Calculated properties

According to r2SCAN, cubic In₂O₃ (space group Ia-3) in which Zr replaces 1.56% of the In atoms (4.8×10²⁰ cm⁻³) (neutral periodic dopants (6 O neighbours), undoped r2SCAN lattice, 2 site symmetry) (remark: not checked against measurements; another form is close in energy, and other methods may prefer it) has an average bond length around Zr of 2.121 Å, a shortest distance from Zr to an atom in its first coordination shell of 2.070 Å, a maximum nearest-neighbour distance of Zr of 2.197 Å, a Zr off-centering distance of 0.00 Å, a mean undoped-host bond length at the substitution site of 2.189 Å and a mean normal strain (εxx + εyy + εzz)/3 on freeing the cell of 0.075 %.
According to r2SCAN, InP (F-43m) with Zr on 3.12% of the In sites (6.1×10²⁰ cm⁻³) (periodic array of neutral dopants, at the undoped r2SCAN+rVV10 lattice, site symmetry -42m) (remark: not checked against measurements; another form is close in energy, and other methods may prefer it) has an average bond length around Zr of 2.549 Å, a Zr off-centering distance of 0.00 Å, a total spin moment per impurity of 0.93 Bohr magnetons, a mean undoped-host bond length at the substitution site of 2.549 Å, a mean normal strain (εxx + εyy + εzz)/3 on freeing the cell of 0.072 % and a doping-induced linear strain coefficient β (ε = βN) of 1.17 Å3.